First-principles data

## a-Si3N4 with 4.3 NH2/nm² and 4.3 NH/nm², I atom (bonded to Si) of intact adsorbed SiH2I2, coverage 0.86 per nm²
PBEsol ΔSCF on r2SCAN+rVV10 geometries results
remark: not checked against measurements; one small patch, and a learned potential made the glass; the surface is metastable, as it has a lower form; partly dissociated, with a bond stretched by over 18%
I 3d5/2 binding energy shift relative to I bonded to Si in gas-phase SiH2I2: -2.74 eV

## cubic BaF2 (barium fluoride) (Fm-3m), cleavage along the (111) plane, fluorite-type structure, cut between atomic planes 1.79 Å apart, with F outermost on both sides
DFT-r2SCAN results
rigid decohesion energy at an opening of 1.4 Å: 0.589 J/m2
rigid decohesion energy at an opening of 1.9 Å: 0.662 J/m2
rigid decohesion energy at an opening of 2.6 Å: 0.702 J/m2
rigid decohesion energy at an opening of 3.6 Å: 0.716 J/m2
decohesion energy for complete rigid separation: 0.719 J/m2

## bulk SnO2 (P42/mnm) in which Cl substitutes for 3.12 mol% of the O (dopant density 1.7×10²¹ cm⁻³), periodic array of neutral dopants, at the undoped r2SCAN lattice, site symmetry mm2, no spin-orbit coupling
LAK on r2SCAN geometries results
remark: not checked against measurements; another form is close in energy, and other methods may prefer it
M_rms·V_cell for dopant scattering of electrons (q = 0.82 Å⁻¹, states 1.90 eV from E_c): 26 eV Å³

## AlSb (F-43m), Ti on Al's site at the intrinsic stacking fault on (111), charge +1, relative to its site in the bulk on the polar fault's lower-energy side
r2SCAN (VASP) results
remark: not checked against measurements; uncertain by about 0.005 eV from the potential step across the fault
E_seg (hexagonal stacking, 0.5 Å from the fault midplane toward the cation face): -0.052 eV
relative energy of the site in a hexagonally stacked layer 3.1 Å from the fault centre towards the anion-terminated face: -0.042 eV
E_site at d = 4.0 Å from the fault center (cation-face side, cubic layer): -0.017 eV
E_site at d = 11.2 Å from the fault center (cation-face side, cubic layer): 0.001 eV

## the gas-phase ion-pair formation e⁻ + SiFBr3 → SiBr3⁺ + F⁻ + e⁻
B2GP-PLYP-D3(BJ)//ωB97X-D3(BJ) results
remark: not checked against measurements
reaction threshold energy from thermochemistry at 0 K: 10.53 eV

## the aqueous cleavage of the Ge-Ge bond of GeH2(OH)-GeH3 (a cluster model of germanium) by water, 3 further explicit waters, in pure water, direct path with no adduct
PBE0-D3(BJ)/SMD//B3LYP-D4 results
remark: this method missed its lab check; the change with temperature is unreliable; ωB97M-V's barriers for Ge and SiGe are far above those from measured etch rates
log10 of the pseudo-first-order Eyring rate constant per bond in s⁻¹ at 80 °C in pure water: -9.5
log10 of the pseudo-first-order Eyring rate constant per bond in s⁻¹ at 160 °C in pure water: -6.8

## (111)/(110) interphase boundary between fcc copper and CsCl-structure OsSi, listed from the bottom up, matched at 18:8 surface cells, strained by up to 1.5%, close-packed rows parallel
RPBE results
remark: the same calculation in r2SCAN missed its lab check; an idealized interface
W_a for OsSi over Cu: 2.06 J/m2

## dissociation step *Mo(CH2CHCH2)3 → *Mo(CH2CHCH2)2 + *CH2CHCH2 on the (110) facet of Mo
rev-vdW-DF2 results
remark: this method missed its lab check
energy barrier for the surface reaction from the adsorbed initial state: 0.07 eV

## an adlayer of atomic F on Si-terminated TiSi(210) (axes b < c < a), 0.97 nm² cell
r2SCAN+rVV10//rev-vdW-DF2 results
remark: not checked against measurements; the surface itself rearranges
E_f per adsorbate at 16.4 nm⁻² (average, referenced to F2(g)): -3.95 eV

## GaN (gallium nitride), N vacancy (V_N), in its lowest form at each charge
DFT-HSE06 results
remark: not checked against measurements
(3+/+) defect level above the top of the valence band: 0.37 eV
pressure coefficient of the energy separation from the VBM up to the (+3/+1) level: -41 meV/GPa
pressure coefficient of the (+3/+1) transition level relative to the conduction band, as depth below the CBM: 79 meV/GPa

## bare W(110), reaction Ru(EtCp)(dmpd) → Ru(dmpd)* + EtCp* (Ru(EtCp)(dmpd) = (2,4-dimethylpentadienyl)(ethylcyclopentadienyl)ruthenium), 1.13 nm² cell
RPBE//r2SCAN+rVV10 results
remark: r2SCAN+rVV10 missed its lab check on barriers; a higher saddle may lie on the way; crowded by its periodic images; the saddle may be that of another motion
saddle-point energy relative to the isolated reactants: 0.30 eV

## polar orthorhombic (Pca21) HfO2 with Al on 6.25% of the cation sites, Si on 3.12% of the cation sites and compensating vacancies on 1.56% of the O sites, stress-free, one quasi-random Hf29Al2SiO63 cell
DFT-HSE06 results
remark: not checked against measurements; the polar phase is strongly distorted
unit-cell parameter a: 5.256 angstrom
lattice constant b: 4.985 angstrom
lattice constant c: 5.038 angstrom

## an intermediate of the gas-phase ligand exchange Ru(dmpd)2 + AlH3 → RuH(dmpd) + AlH2(dmpd), singlet, with both the old and the new bonds; dmpd: 2,4-dimethylpentadienyl
ωB97X-D3(BJ) results
separation of the aluminum and carbon atoms between which the reaction forms a bond: 1.99 angstrom
Mayer bond index of the Al-C bond that the reaction creates: 0.97

## gaseous MoHF2, name: difluorohydridomolybdenum
r2SCAN-D4//ωB97X-D3(BJ) results
remark: not checked against measurements
ionisation energy (vertical): 9.20 eV
adiabatic IE: 8.90 eV
VEA: 0.73 eV
adiabatic electron affinity E_ea: 1.30 eV
first VDE of the corresponding monoanion: 2.06 eV

## gas-phase electron-impact dissociative ionization e + ZnCl(NH2) → Zn(NH2)⁺ + Cl + 2e
r2SCAN-D4//ωB97X-D3(BJ) results
remark: not checked against measurements
reaction threshold energy from thermochemistry at 0 K: 12.70 eV

## gas-phase reaction HfCp2(OtBu)2 → HfCp2(OH)(OtBu) + Me2C=CH2
transition-state theory on PBE0-D3(BJ) results
remark: not checked against measurements
log10 of the high-pressure-limit rate constant in s⁻¹ at 200 °C: -14.1
log10 of the high-pressure-limit rate constant in s⁻¹ at 300 °C: -9.2
log10 of the high-pressure-limit rate constant in s⁻¹ at 400 °C: -5.8

## freestanding HfO2 membrane with (111) faces and 5 cation layers, derived from the polar oIII polymorph (Pca2_1), polar axis c, with 1 × (O replaced by 2 F) on each face per 45 Å² cell
one-shot HSE06 on r2SCAN+rVV10 orbitals and geometries results
remark: not checked against measurements; the k-mesh can miss a band edge
ionization energy at the positive polar face: 6.61 eV
ionisation energy at the polarisation's negative face: 8.95 eV
electron affinity of the positive polar surface: 2.27 eV
P− surface electron affinity: 4.61 eV
computed VBM–CBM gap (counting any surface states): 4.34 eV

## free pair of neutral sodium and copper atoms, lowest electronic state found, the interaction energy over the bare nuclei's repulsion
scalar-relativistic r2SCAN results
remark: not checked against measurements
Coulomb screening function at an internuclear distance of 0.45 Å: 0.0837
Coulomb screening function at an internuclear distance of 0.5 Å: 0.0681
Coulomb screening function at an internuclear distance of 0.6 Å: 0.0467
Coulomb screening function at an internuclear distance of 0.7 Å: 0.0331
Coulomb screening function at an internuclear distance of 0.8 Å: 0.0234
Coulomb screening function at an internuclear distance of 0.9 Å: 0.0159

## gas-phase dissociative electron attachment e⁻ + Si(NH2)(NMe2) → Si(NMe2)⁻ + NH2
r2SCAN-D4//ωB97X-D3(BJ) results
remark: not checked against measurements; a ground state's spin is unsure
reaction threshold energy from thermochemistry at 0 K: 3.68 eV

## clean GaN(11-20) surface, neutral Mg atom on Ga's site, 1.14 nm² cell
RPBE//r2SCAN+rVV10 results
remark: r2SCAN+rVV10 missed its lab check; may include the trapping of the dopant's carrier
segregation energy from the fifth atomic layer to the top atomic layer (negative if favourable): -0.42 eV
segregation energy from the fifth atomic layer to the second atomic layer (negative if favourable): 0.11 eV
fifth-to-third atomic layer segregation energy ΔE_seg (negative when energetically favored): -0.08 eV
segregation energy from the fifth atomic layer to the fourth atomic layer (negative if favourable): 0.06 eV

## NO2 + Cl⁻ channel of DEA to gaseous ClNO2
PBE0-D3(BJ)//ωB97X-D3(BJ) results
remark: not checked against measurements
reaction threshold energy from thermochemistry at 0 K: -2.02 eV

## amorphous GeS2, reaction Ge-S + H2O → Ge-OH + H-S of one molecule with one Ge-S bond, at one 2.26 Å bond picked as typical, with the attacked Ge bonded to 4 S, and the leaving S to 2 Ge at an angle of 82° to the bond
PBE0-D3(BJ) on r2SCAN+rVV10 geometries results
remark: barely checked against measurements; a learned potential made the glass; probably about 0.2 eV too low, to judge by coupled cluster on molecules
transition state energy E_TS (referenced to the free gas and pristine glass): 0.87 eV
reaction barrier measured from the molecule's most stable state beside the bond: 0.87 eV

## Cl-for-O substitution in amorphous In-Zn oxide with 1 In to every 5 Zn, at an O site originally bonded to Zn at 1.98 Å, Zn at 2.01 Å, In at 2.16 Å, In at 2.23 Å
DFT-HSE06 results
remark: a learned potential made the glass; not checked against measurements; one site in one model
energy change on filling the oxygen vacancy from ½Cl2 (charge 0 before and +1 after, Fermi level at the conduction band edge, negative if favourable): -2.34 eV
energy change on filling the oxygen vacancy from ½Cl2 (charge +2 before and +1 after, Fermi level at the conduction band edge, negative if favourable): -2.44 eV

## an O vacancy in amorphous In-Ga-Zn oxide (In:Ga:Zn = 3:2:1), 174-atom sample no. 3, Fermi level at the conduction band minimum, against ½O2
HSE06 (relaxed in HSE06) results
remark: a learned potential made the glass; not checked against measurements
formation energy of the most favorable site in the +2 charge state: 1.98 eV
formation energy of the most favorable site in the 0 charge state: 2.64 eV